| Compound | Symmetry | System | Method | Remark | Result |
|---|---|---|---|---|---|
| Ba2TbNbO6 | #87 | (100) face, thickness t = 11.9 Å | HSE06 | - | EA 2.05 eV |
| polonium | #166 | neutral C in an interstitial position (C_i), 32-atom cell, μi = μi(pure element) | PBEsol | - | defect formation energy 5.17 eV |
| AuCd-type MoPt | - | (110) face, thickness t = 8.1 Å | MACE-MPA-0 (machine-learned potential) | - | γ_surf 2.52 J/m^2 |
| SnZnSSe | #156 | - | HSE06 | - | theoretical direct gap Eg,dir 1.714 eV; reciprocal of the direction-averaged inverse hole effective mass 0.404 m_0 |
| Ba2CrO3F | #129 | (100) face, thickness t = 5.9 Å | r2SCAN | - | largest atomic spin magnetic moment 2.455 μB |
| wurtzite ZnSe | P63mc | Pd substituting for Zn, 1 in 18 | r²SCAN+rVV10 | - | total spin moment ms of the cell 2 μB; largest atomic spin magnetic moment 0.828 μB |
| TiSiO4 | P-421m | neutral Ti-on-Si antisite, 48-atom cell, from the pure elements | PBEsol | - | defect formation energy -1.16 eV |
| Zr2Ta4C5Si | #6 | Nb dopant on a Ta site (Nb_Ta) (6-fold site), substitution level 1/8 | r2SCAN | - | ΔE_sub 0.07 eV |
| RhCo2Pt | - | slab cut parallel to the (100) plane, thickness ≈ 7 Å | PBEsol | - | lattice parameter a 3.687 Å; unit-cell edge length b 7.404 Å; mean NN distance 2.509 Å; out-of-plane distance between the outermost atoms 5.520 Å |
| Cd4HgZnTe6 | #146 | neutral interstitial Te (Te_i), 24-atom cell, μi = μi(pure element) | r²SCAN+SOC | doubtful: it includes the strain energy of another functional's geometry | defect formation energy 1.64 eV |
| TlFeF6 | #148 | neutral interstitial F (F_i), 32-atom host supercell | vdW-DF-cx | - | total spin moment ms of the cell 19 μB; largest atomic spin magnetic moment 4.121 μB |
| Sc3SiS2 | #71 | neutral Si antisite on the S site (Si_S), 30-atom cell, μi = μi(pure element) | PBEsol | - | defect formation energy 2.92 eV |
| Ni4Zn | - | slab cut parallel to the (110) plane, parent-cubic {210} orientation, thickness of about 12 Å, with replacement of the outermost nickel by copper | PBEsol | - | electron work function 4.59 eV |
| Ca2IrAgC | P4/mmm | - | r2SCAN | - | lattice parameter a 5.140 Å; c-axis length 3.822 Å |
| Pd4AuZn5 | #123 | neutral Zn antisite on the Au site (Zn_Au), 40-atom cell, μi = μi(pure element) | N12 | doubtful: it includes the strain energy of another functional's geometry | defect formation energy 0.28 eV |
| Ti3Ir2Ge3 | #189 | neutral Ge vacancy (V_Ge), 24-atom host supercell | LDA | doubtful: the average over energy may be far from the value at the Fermi level itself, and can even change the other way | electronic density of states near the Fermi level (within about 0.4 eV) 0.699 states/eV per atom |